* hexagonal hafnium (#194), hydrogen interstitial at the I2 intrinsic stacking fault on the (0001) plane: DFT (r2SCAN) (remark: not checked against measurements) E_seg at the most favorable fault site, negative for attraction to the fault -0.344 eV
* substitutional N at a top-layer Sc site of the Sc-terminated ScSi(010) surface, axes c < a < b, N relaxes off the site: r2SCAN+rVV10 on rescaled rev-vdW-DF2 geometries (remark: the same calculation in rev-vdW-DF2 missed its lab check on pure metals; metastable, as the impurity lies lower away from the site; reference state: run without spin, though it may be magnetic; reference state: metastable, as the impurity lies lower away from the site) segregation energy E_seg with respect to the same type of site at a depth of 4.8 Å (negative if this site is favoured) -1.42 eV
* hexagonal cadmium selenide (#186), Zn solute atom at an Cd lattice site near the I2 SF on (0001), charge 0: HSE06 on r2SCAN geometries (VASP) (remark: not checked against measurements) E_seg at the site nearest the fault plane, negative for binding -0.003 eV, segregation energy at the lowest-energy site near the fault (negative = bound) -0.001 eV
* substitutional Sn on one Si site 0.4 Å below the Si-terminated ZrSi2(021) surface, axes c < a < b: rev-vdW-DF2 (remark: this method missed its lab check on pure metals; reference state: not fully relaxed) segregation energy E_seg with respect to the same type of site at a depth of 5.3 Å (negative if this site is favoured) -1.08 eV
* cubic platinum (#225), V_Pt at the maximum of the generalized stacking fault energy curve for 1/6[11-2] slip on (111): DFT (r2SCAN) (remark: not checked against measurements) E_seg at the site nearest the fault plane, negative for binding 0.133 eV, segregation energy at the lowest-energy site near the fault (negative = bound) -0.049 eV
* Rh in place of one Si atom 2.7 Å below the Si-terminated IrSi(011) surface, axes b < a < c: RPBE on rescaled rev-vdW-DF2 geometries (remark: the same calculation in rev-vdW-DF2 missed its lab check on pure metals; a whole plane shifted sideways, so it may depend on the slab's size; reference state: a whole plane shifted sideways, so it may depend on the slab's size) segregation energy E_seg with respect to the same type of site at a depth of 4.5 Å (negative if this site is favoured) 0.30 eV
* single In_N substitution 0.8 Å below the N-terminated (10-11) surface of ε-TaN, In relaxes off the site: BEEF-vdW on rescaled rev-vdW-DF2 geometries (remark: the same calculation in rev-vdW-DF2 missed its lab check on pure metals; reference state: metastable, as a structure with a displaced host atom lies over 1 eV lower) segregation energy E_seg with respect to the same type of site at a depth of 4.8 Å (negative if this site is favoured) -9.28 eV